Simulation summary

Bi2S3 in C2/m, holes / r²SCAN + spin-orbit coupling (remark: The undoped crystal's own electrons and holes change the coefficient by 10 μV/K or more up to 10¹⁹ per cm³ at 600 K and up to 10²⁰ at 900 K, and the second set's often at heavier doping and lower temperature too. Those values, of which some even have their sign reversed, hang on the gap, and on giving electrons and holes the same relaxation time. r2SCAN usually makes a gap too narrow. HSE06 gives these bands a gap of 0.62 eV) / Seebeck coefficient α for a doping density of 1e+18/cm³ at 600 K 36 μV K⁻¹ / Seebeck coefficient α for a doping density of 1e+19/cm³ at 600 K 387 μV K⁻¹ / Seebeck coefficient α for a doping density of 1e+20/cm³ at 600 K 220 μV K⁻¹ / Seebeck coefficient α for a doping density of 1e+21/cm³ at 600 K 84 μV K⁻¹
tetragonal palladous sulfate (PdSO4) in P4_2/m, tetragonal, evaluated at temperature T = 300 K / r²SCAN / frequency at 50% cumulative lattice thermal conductivity for 100 nm grains 92 cm⁻¹ / frequency at 90% cumulative lattice thermal conductivity for 100 nm grains 186 cm⁻¹
monoclinic barium cobalt ruthenium oxide (Ba2CoRuO6) in C2/m, monoclinic / r²SCAN+U and HSE06 / high-frequency dielectric constant ε∞ 5.95 / ionic dielectric constant 17.3 / index of refraction 2.44 / optical anisotropy Δn 0.410 / optical reflectivity at photon energies below Eg 0.175 / clamped-ion polarisability 19.8 Å³ per formula unit
orthorhombic calcium gold tin selenide (CaAu2SnSe4) in I222, orthorhombic, electron transport / HSE06 + spin-orbit coupling / Seebeck coefficient α for a doping density of 1e+18/cm³ at 300 K -403 μV K⁻¹ / Seebeck coefficient α for a doping density of 1e+19/cm³ at 300 K -210 μV K⁻¹ / Seebeck coefficient α for a doping density of 1e+20/cm³ at 300 K -71 μV K⁻¹ / Seebeck coefficient α for a doping density of 1e+21/cm³ at 300 K -48 μV K⁻¹
kagome iron monostannide, evaluated at temperature T = 600 K / r²SCAN / median phonon MFP for thermal transport 8.1 nm / median heat-carrier speed 2.2 km s⁻¹ / median phonon lifetime (heat-carrying modes) 3.6 ps
Mg2(BO3)F in Pnma / r²SCAN / average static dielectric constant 7.1 / average polar optical phonon (POP) energy 79 meV / mean energy of the phonon modes ⟨Eph⟩ 61 meV
orthorhombic TbBS3 in Pna2_1, orthorhombic, evaluated at temperature T = 300 K / r²SCAN / median phonon MFP for thermal transport 37 nm / median heat-carrier speed 2.6 km s⁻¹ / median phonon lifetime (heat-carrying modes) 12 ps
CuF3 in R-3c / r²SCAN (remark: without LO-TO splitting) / top zone-centre optical mode 562 cm⁻¹